Simulation summary

Task: estimate the DFT-r2SCAN result for Os2FeSn (No. 225).
Answer: density of states within about 0.2 eV of the Fermi energy 0.538 states/eV per atom, average vF 4.401 10⁵ m/s, spin polarisation in the vicinity of the Fermi level 42.56 % and max. atomic spin moment ms 3.269 Bohr magnetons